At the HSE06 level, B on C's site next to Mg on Si's site in 4H-SiC (space group P63mc) (in its lowest form at each charge) (remark: not checked against measurements) shows a relaxation volume (charge -1, Fermi level at the valence band top) of 11.5 Å³, a relaxation volume (charge -1, Fermi level at the conduction band bottom) of 11.1 Å³, a slope of the formation energy with tensile biaxial strain in the (001) plane (charge -1, Fermi level at the valence band top) of -220 meV/%, a slope of the formation energy with tensile strain under uniaxial stress along [100] (charge -1, Fermi level at the valence band top, minimum over orientations) of -162 meV/% and a slope of the formation energy with tensile strain under uniaxial stress along [100] (charge -1, Fermi level at the valence band top, maximum over orientations) of -50 meV/%.